Simulation summary

crystal, system, method, remark, initial-state O 1s core-level shift (CLS) from the mean O binding energy in the defect-free film [eV], initial-state oxygen 1s core-electron binding energy minus that of the same atom without the defect [eV]
amorphous In-Ga-Zn-O (In:Ga:Zn = 2:3:1), "O atom (bonded to 1 In, 1 Ga and 1 Zn; 2.84 Å from the defect) at an O vacancy with one H 3.4 Å away (charge -1; as H on metal; the missing O was bonded to 2 In, 1 Ga and 1 Zn; the metals nearest to the vacant site are In at 1.5 Å, In at 1.8 Å, In at 2.6 Å, In at 2.8 Å and Ga at 3.4 Å)", r2SCAN, "not checked against measurements; a learned potential made the glass; metals trap two of the electrons, and in HSE06 such forms are almost never as stable as charge +1; without the cell's charged background, about 0.2 eV higher per unit of positive charge; with the core hole its sign may differ", -0.05, -0.07
"indium gallium oxide (amorphous, 1 In per 2 Ga)", "O atom (bonded to 1 In and 2 Ga; 3.42 Å from the defect) at an O vacancy (charge 0; the missing O was bonded to 2 In and 1 Ga; nearest metals In at 1.8 Å, Ga at 1.8 Å, In at 2.5 Å, Ga at 3.6 Å and Ga at 3.6 Å)", r2SCAN, not checked against measurements; a learned potential made the glass; with the core hole its sign may differ, -0.63, 0.01